Calculated properties

ZrTaSi$_2$ (Pmmm) by PET-OMAD-S (machine-learned potential) -> lowest optical phonon frequency at Γ (imaginary shown as negative) -97.54 1/cm
HfGeO4 (I41/a) by DFT (PBE) -> lowest optical phonon frequency at Γ (imaginary shown as negative) 133.6 1/cm
wurtzite HgTe (P63mc), -1.2% biaxial strain in the (11-20) plane by DFT (PBE) -> lowest optical phonon frequency at Γ (imaginary shown as negative) 18.57 1/cm
ordered In$_{0.5}$Ga$_{0.5}$S (P-6m2), (0001)-plane biaxial strain: +3% by r²SCAN+rVV10 -> lowest optical phonon frequency at Γ (imaginary shown as negative) 28.12 1/cm
ordered HfS$_{0.5}$Se$_{1.5}$ (P3m1), biaxially strained by -1.5% in the (0001) plane, cell otherwise fixed by PBE+D3(BJ) -> lowest optical phonon frequency at Γ (imaginary shown as negative) 25.27 1/cm
Ga$_5$AlNSb$_5$ (Cm) by SevenNet-0 (machine-learned potential) -> lowest optical phonon frequency at Γ (imaginary shown as negative) -124.7 1/cm
ordered Hf$_{0.25}$Ti$_{0.75}$Se$_2$ (I-42m) by MACE-MPA-0 (machine-learned potential) -> lowest optical phonon frequency at Γ (imaginary shown as negative) -46.20 1/cm
ordered CdSe$_{0.5}$Te$_{0.5}$ (R3m), (0001)-plane biaxial strain: -1.5% by PET-OMat-S (machine-learned potential) -> lowest optical phonon frequency at Γ (imaginary shown as negative) 30.00 1/cm
GaY$_3$N$_4$ (P3m1) by DFT (PBE) -> lowest optical phonon frequency at Γ (imaginary shown as negative) 85.34 1/cm
W$_3$SeO$_{12}$ (P4) by PET-OMat-S (machine-learned potential) -> lowest optical phonon frequency at Γ (imaginary shown as negative) -59.58 1/cm
ordered HgSe$_{0.5}$Te$_{0.5}$ (R3m), lattice fixed to that of Cd$_2$SeTe by DFT (PBEsol) -> lowest optical phonon frequency at Γ (imaginary shown as negative) 18.29 1/cm
Ca$_2$TiBiO$_6$ (Fm-3m) by SevenNet-0 (machine-learned potential) -> lowest optical phonon frequency at Γ (imaginary shown as negative) -226.6 1/cm
BiSbS$_3$ (R3m) by DFT-LDA -> lowest optical phonon frequency at Γ (imaginary shown as negative) 53.77 1/cm
α-SnO (P4/nmm), biaxially strained by +1.6% in the (001) plane, cell otherwise fixed by revPBE+D3(BJ) -> lowest optical phonon frequency at Γ (imaginary shown as negative) 102.3 1/cm
SiGe (R3m), +2.4% biaxial strain in the (0001) plane by DFT (PBEsol) -> lowest optical phonon frequency at Γ (imaginary shown as negative) 88.14 1/cm
AgSbOSe (P3m1) by MACE-MPA-0 (machine-learned potential) -> lowest optical phonon frequency at Γ (imaginary shown as negative) -137.4 1/cm
Ti3SiGe4 (P-43m) by MACE-MPA-0 (machine-learned potential) -> lowest optical phonon frequency at Γ (imaginary shown as negative) 43.03 1/cm
La$_2$ScAlO$_6$ (R-3) by SevenNet-l3i5 (machine-learned potential) -> lowest optical phonon frequency at Γ (imaginary shown as negative) 46.38 1/cm
CoBr$_2$ (P-3m1) by rVV10 -> lowest optical phonon frequency at Γ (imaginary shown as negative) 94.39 1/cm
hexagonal FeTe by PET-OMat-S (machine-learned potential) -> lowest optical phonon frequency at Γ (imaginary shown as negative) 85.83 1/cm
BaFe$_2$NbO$_6$ (R3) by SevenNet-0 (machine-learned potential) -> lowest optical phonon frequency at Γ (imaginary shown as negative) 100.2 1/cm
Al5P3As2 (R3m) by PET-OMat-S (machine-learned potential) -> lowest optical phonon frequency at Γ (imaginary shown as negative) 57.63 1/cm
NaLi2F3 (Immm), at 3 GPa by DFT (PBEsol) -> lowest optical phonon frequency at Γ (imaginary shown as negative) 33.32 1/cm, orientationally averaged electronic relative permittivity ε$_r$,∞ 2.020
TaV$_4$CN$_4$ (P3m1) by MACE-MPA-0 (machine-learned potential) -> lowest optical phonon frequency at Γ (imaginary shown as negative) 67.32 1/cm